{"compound": "GeSi2N4", "space_group": "P21/m", "system": "(010) surface, 5.9 Å film", "method": "PBE+D3", "remark": "doubtful: it includes the strain energy of another functional's geometry", "specific surface energy [J m⁻²]": 2.53}
{"compound": "Mg4SSeTe2", "space_group": "Pm", "system": "P substituting for Se, 1 in 4", "method": "GGA-PBE", "substitution energy E_sub [eV]": 2.58}